DFT results

According to r²SCAN, an O atom (bonded to 2 Ga and 1 Zn; 2.56 Å from the defect) at interstitial H (charge -1; as H on metal; nearest metals Ga at 1.7 Å, Zn at 1.7 Å, Ga at 3.0 Å, In at 3.3 Å and Ga at 3.4 Å) in amorphous InGaZnO4 (remark: such values missed their lab check; a learned potential made the glass; the structure isn't a minimum in HSE06; usually not the lowest form at this charge) has a ¹⁷O quadrupole coupling C_Q (eQV_zz/h) of 5.18 MHz and an asymmetry ηQ of the quadrupole coupling tensor of 0.52.